First-principles data

ωB97M(2) with measured sublimation enthalpies predicts that the reaction Rh(acac)(cod)(g) + 11 HCOOH(g) → Rh(s) + 24 CO(g) + 41/2 H2(g) (acac: acetylacetonate, cod: 1,5-cyclooctadiene) (remark: the same calculation in ωB97M-V missed its lab check) has a reaction enthalpy at 298 K of 19.09 eV.
transition-state theory on rev-vdW-DF2//r2SCAN+rVV10 gives the reaction [C6H6N]* + Hf(MeCp)2Me(OMe) → Me* + [C6H6N]Hf(MeCp)2(OMe) (Hf(MeCp)2Me(OMe) = methoxo(methyl)bis(methylcyclopentadienyl)hafnium) at a full inhibitor layer of aniline (bound by aniline → C6H6N* + ½ H2; 5.4 per nm²) on bare copper(111) (1.48 nm² supercell, gas pressure 10 Pa) (remark: not checked against measurements; a surface atom is drawn up, over an unknown barrier; an inhibitor lifts off the surface, over an unknown barrier; from a constrained structure, not a true saddle; its electronic state is in doubt; the final products' energy is unknown; with estimated vibrations) a log10 of the net rate per site in s⁻¹, ignoring competing reactions (150 °C) of -27.2, a log10 of the net rate per site in s⁻¹, ignoring competing reactions (250 °C) of -22.7 and a log10 of the net rate per site in s⁻¹, ignoring competing reactions (350 °C) of -19.5.
ωB97M-V/SMD//B3LYP-D4 predicts that the aqueous-phase attack of the HF2⁻ ion that cleaves the Si–N bond of Si(NH2)F2-N(SiH3)2 (a cluster representing silicon nitride) (1 M etchant, 3 more waters treated explicitly, associative channel) (remark: this method missed its lab check; probably overstates the barrier, as another protonated group would leave first; ωB97M-V's Si-N barriers are far below those from measured etch rates) has a gas-phase electronic part of the Gibbs energy barrier at 25 °C of 59.0 kJ/mol, a continuum solvation part of the Gibbs energy barrier at 25 °C of 19.1 kJ/mol, a zero-point part of the Gibbs energy barrier at 25 °C of -4.9 kJ/mol, a thermal enthalpy part of the Gibbs energy barrier at 25 °C of -0.5 kJ/mol and an entropic (-TΔS) part of the Gibbs energy barrier at 25 °C of -0.9 kJ/mol.
ωB97X-D3(BJ) predicts that gaseous CF2=CH (name: 2,2-difluorovinyl radical) has a C-C distance of 1.301 Å, a C-H bond length of 1.073 Å and a C-F bond length of 1.328 Å.